DFT results

Crystal & System & Theory & Remark & Core-level Zr 3d binding-energy shift (relative to the same atom without the defect) [eV] \\
\hline
amorphous SiO$_2$ with an orthorhombic Hf$_{0.5}$Zr$_{0.5}$O$_2$(100) overlayer & Zr atom (bonded to 6 O at 2.07 to 2.28 Å; 2.2 Å from the defect's centre; 4.0 Å into the orthorhombic Hf0.5Zr0.5O2 from the interface) at an O vacancy (charge +1; spin moment 1 μB; 4.5 Å into the orthorhombic Hf0.5Zr0.5O2 from the interface) in a stack & HSE06 ΔSCF & atoms' shifts narrowly missed their lab check; one small model of the interface; the alloy is an ordered stand-in; the mean of any spin-split line; includes a move of the unpaired electrons, which photoemission may not show & -0.75 \\